Simulation summary

At the r²SCAN ΔSCF level, an added O atom (bonded to 5 W at 1.93 to 2.31 Å; 2.5 Å into the electrode from the electrode's outer plane) at interstitial O (2.5 Å into the electrode from the electrode's outer plane) in a stack of m-HfO₂(010) clad between W(110) electrode layers (remark: atoms' shifts narrowly missed their lab check; one small model of the interface) shows an O 1s core-electron binding energy (CEBE) from the Fermi level, with one-line calibration to experiment of 532.22 eV.
At the HSE06 on r²SCAN geometries level, C substituting for P at the Ga core of a 30° Shockley partial in GaP in #216 (Burgers vector 1/6⟨112⟩, line along ⟨110⟩, glide plane (111), core structure: glide set, with its core atoms paired along the line, one defect per 15.4 Å of line) (remark: not checked against measurements; includes the potential of a charged line, which depends on the cell) shows a (+1/-1) transition level above the bulk valence band maximum for the defect at the dislocation core of 1.12 eV.
At the DD-r²SCAN level, a vacancy on the Si sublattice complexed with Si-site As in 4H-SiC in #186 (one Si(h) and one Si(k) site, total magnetic moment 3 μB in charge state 0 and 2 μB in charge state -1, metastable configuration for charge -1) (remark: the same atoms are lower as another defect; the spin is unsure; from an extrapolated curve; such barriers missed their lab check, and real ones can be far lower) shows a classical activation energy for electron capture at charge 0, from the CC diagram of 2.38 eV.
At the transition-state theory on RPBE//r²SCAN+rVV10 level, the reaction O-Hf(OiPr)3* → O-HfH(OiPr)2* + Me2C=O (β-hydride elimination; following O-H* + Hf(OiPr)4 → O-Hf(OiPr)3* + iPrOH; the grafted Hf is bonded to one O and one OH of the surface) on α-cristobalite SiO2(101) with 4.9 single silanols per nm² (1.63 nm² cell) (remark: not checked against measurements; the products lie above the transition state) shows a common logarithm of the barrier-crossing rate coefficient in s⁻¹ at 100 °C of -9.4, a common logarithm of the barrier-crossing rate coefficient in s⁻¹ at 200 °C of -4.6, a common logarithm of the barrier-crossing rate coefficient in s⁻¹ at 300 °C of -1.5 and a common logarithm of the barrier-crossing rate coefficient in s⁻¹ at 400 °C of 0.7.
At the r²SCAN+rVV10 level, perovskite SrTiO3 with 4 Na for Sr and 4 Ta for Ti in 8 formula units (one quasi-random cell, stress-free, space group P1) (remark: not checked against measurements) shows a fractional contribution of oxygen to the valence band edge of 0.97, a normalised weight w_Ti at the conduction band edge of 0.55 and a normalised weight w_Ta at the conduction band edge of 0.39.
According to HISS, a vacancy on the Ga sublattice complexed with O-site N in β-Ga₂O₃ in #12 (with the Ga site 4-coordinated by O (⟨d⟩ = 1.84 Å) and the O site 3-coordinated by Ga (⟨d⟩ = 1.87 Å), net spin moment 0 μ_B at q = -2, 1 μ_B at q = -3) (remark: one charge is never the lowest (negative U); a lower electronic state was found; the pair isn't bound at some charges; one vibration describes it poorly; such values missed their lab check) has a HR factor, q = -2, starting at the q = -3 geometry of 37, an effective phonon frequency ħΩ for charge state -2 in the -2/-3 configuration coordinate diagram of 67 meV and an effective phonon frequency ħΩ for charge state -3 in the -2/-3 configuration coordinate diagram of 34 meV.
According to TASK, an O vacancy near the interface of amorphous La2O3 on amorphous SiO2 (0.1 Å into the amorphous SiO2 from interface 2, at a site bonded to 2 La + 1 Si) (remark: one site in one model; a metastable level in HSE06; a nearby site is lower; a lower state of another sort isn't counted; includes a wider rearrangement of the stack; not converged with the cell's size; the same calculation in HSE06 missed its lab check) has a (+2/+1) charge transition level above the a-La₂O₃ VBM of 3.17 eV.
At the harmonic transition-state theory on rev-vdW-DF2 level, the reaction Rh(EtCp)(chd)* → Rh(cyclo[CH2CHCHCHCHCH])(EtCp)* + H* on Rh(100) (chd: 1,3-cyclohexadiene) (remark: this method missed its lab check on barriers; a lower path, on which other bonds change too, may exist) shows a log10(k1/s⁻¹), forward step, T = 200 °C of 2.8, a log10(k1/s⁻¹), forward step, T = 300 °C of 4.5, a log10(k1/s⁻¹), forward step, T = 400 °C of 5.7 and a log10 of the reaction probability per incident gas molecule at 300 °C of 0.0.
According to rev-vdW-DF2, gaseous CuC9H19N2O in the saturated vapor over solid Cu2(C9H19N2O)2 (C9H19N2O has SMILES CCOC(=NC(C)C)[N-]C(C)C) (molecular solid, space group: P21/c, formula units per primitive cell: 2) (remark: this method missed its lab check on differences between like compounds; melting and decomposition are ignored; this method overstates metal-organics' vapor pressures, on average over tenfold; a very soft mode may overstate the entropy and pressure; this functional's sublimation energies depend on the pseudopotentials) has an amount fraction at the temperature at which the equilibrium vapour pressure is 1 Torr of 9.6e-22.
At the r²SCAN+rVV10 level, the reaction WF5* → WF4* + F* (further dissociation; following WF6 → WF5* + F*; the grafted W is bonded to one N of the surface) on bare TiN film surface, (100) orientation (1.16 nm² supercell) (remark: not checked against measurements; its electronic state is in doubt) shows a barrier height of 1.33 eV and an Ea,rev of 0.80 eV.
At the r²SCAN level, S on N's site next to a vacancy of Ga in wurtzite GaN in P63mc (charge -1, C1 but nearly Cs symmetry, atom: the defect's S, with 3 Ga as neighbours) shows an Einstein frequency along the stiffest axis (all other atoms fixed) of 369 cm^-1, a second-highest vibrational wavenumber from the single-atom partial Hessian (all other atoms frozen) of 350 cm^-1 and an Einstein wavenumber along the softest principal axis (all other atoms fixed) of 281 cm^-1.
According to transition-state theory on r²SCAN+rVV10 with PBEsol's prefactor, a single Ti adatom at a B-type step on Ti(0001) (remark: this method missed its lab check on barriers; functionals disagree on its spin) has a step-edge diffusion hop rate per path along the lower side of the step at 25 °C of 1.1e+10 s⁻¹, a step-edge diffusion hop rate per path along the lower side of the step at 100 °C of 3.3e+10 s⁻¹ and a step-edge diffusion hop rate per path along the lower side of the step at 250 °C of 1.2e+11 s⁻¹.